Crystal & Space group & Case & Theory & Work function [eV] \\
\hline
rhombohedral Y$_4$N$_3$ & R-3m, No. 166 & (01-15) surface & r2SCAN meta-GGA & 2.68 \\
tetragonal Pd$_3$Cu$_3$Ga$_2$ & P-4m2, No. 115 & (112) surface & r2SCAN meta-GGA & 4.82 \\